DFT results

* P4/mmm MnPt(001) on P42/nmc Zn3P2(001): r²SCAN+rVV10 with HSE06 band edges (remark: this method failed a lab check: a barrier's change between two metals on one substrate) Schottky barrier Φn 0.678 eV, Schottky barrier Φp 0.493 eV
* zirconia(001) (tetragonal zirconia type) covered by Cu3Au(111): r²SCAN+rVV10 with HSE06 band edges Schottky barrier Φn 1.29 eV
* P63/mmc Ta4AlC3(0001) on Ima2 Ca2Ga2O5(110): r²SCAN+rVV10 with HSE06 band edges (remark: this method failed a lab check: a barrier's change between two metals on one substrate) Schottky barrier Φn 0.759 eV, Schottky barrier Φp 3.25 eV
* hafnium ditelluride/ML zirconium nitride chloride: r²SCAN+rVV10 with HSE06 band edges (remark: this method failed a lab check: a barrier's change between two contacts, against spectra) Schottky barrier Φn 0.371 eV, Schottky barrier Φp 2.51 eV
* Pm-3m NdHg(100) on Ia-3 Mg3P2(100): r²SCAN+rVV10 with HSE06 band edges (remark: this method failed a lab check: a barrier's change between two metals on one substrate; 4f levels left out) Schottky barrier Φn 0.402 eV, Schottky barrier Φp 1.83 eV
* orthorhombic Sr2SnS4(100) contacted by cubic LuPd(110), lattice match 2: r²SCAN+rVV10 with HSE06 band edges (remark: this method failed a lab check: a barrier's change between two metals on one substrate) Schottky barrier Φn 0.818 eV, Schottky barrier Φp 2.77 eV
* rhombohedral perovskite-structured lanthanum aluminate (10−10) covered by molybdenum(110): r²SCAN+rVV10 with HSE06 band edges Schottky barrier Φn 1.58 eV
* tetragonal mercuric iodide (001) contacted by cubic CuAu3(100): r²SCAN+rVV10 with HSE06 band edges (remark: this method failed a lab check: a barrier's change between two metals on one substrate) Schottky barrier Φn 0.0723 eV, Schottky barrier Φp 1.70 eV